DFT results

amorphous HfO₂ surface with an OH density of 6.7 nm⁻², reaction O-H* + HfCl4 → O-HfCl3* + HCl at a full inhibitor layer of butyl(dimethylamino)dimethylsilane (bound by SiMe2(nBu)(NMe2) + H* → SiC6H15* + C2H7N; 2.5 per nm²), less one molecule per cell,, 1.19 nm² cell by r2SCAN+rVV10 (remark: one patch of a glass that a learned potential made) => Bader charge of the reacting O atom at the transition state -1.28 e, Bader charge of the reacting H atom at the transition state 0.40 e, Bader charge of the reacting Hf atom at the transition state 2.46 e, Bader charge of the reacting Cl atom at the transition state -0.41 e
amorphous SiO₂ surface with an OH density of 4.1 nm⁻², reaction [C7H5O2]* + Ru(tmm)(CO)3 → [C7H5O2]Ru(tmm)(CO)2* + CO (Ru(tmm)(CO)3 = tricarbonyl(trimethylenemethane)ruthenium) at a full inhibitor layer of benzoic acid (bound by PhCOOH + OH* → C7H5O2* + H2O; 3.4 per nm²), less one molecule per cell,, 1.45 nm² cell by r2SCAN+rVV10 (remark: an unconfirmed saddle; one patch of a glass that a learned potential made; the slab has a lower form) => Bader charge of the reacting O atom at the transition state -1.23 e, Bader charge of the reacting Ru atom at the transition state 0.90 e, Bader charge of the reacting C atom at the transition state 1.16 e